First-principles data

Compound; Case; Functional; Remark; Result
Ru at the Σ7 symmetric tilt GB with (321) boundary plane and [1̄11] rotation axis in fcc Rh; solute on the Rh site 3.4 Å away from the interface plane, boundary area of 0.81 nm² per solute atom; r2SCAN; this method missed its lab check; segregation energy from a substitutional site in bulk Rh (negative if bound) 0.06 eV
interfacial Si at coincident Rh(111)/Ti(0001); solute coverage 1 atom per 1.00 nm², 16:13 coincidence cell, 13.9° rotation, Ti strained 1.6% and 1.6%; RPBE; "not checked against measurements; an idealized interface, with no sites tried inside the Ti; a lower structure may exist"; segregation energy from a substitutional site in bulk Rh (negative if bound) (most stable site) 0.03 eV
Ni at the Rh(111)/3C-SiC(111) coincidence interface with Si-terminated SiC; most open Rh site, solute density 1/0.75 nm⁻², coincidence cell 4:3, twist 30°, ε(SiC) = 0.7%, 0.7%; r2SCAN; "not checked against measurements; an idealized interface, with no sites tried inside the SiC"; segregation energy from a substitutional site in bulk Rh (negative if bound) -0.05 eV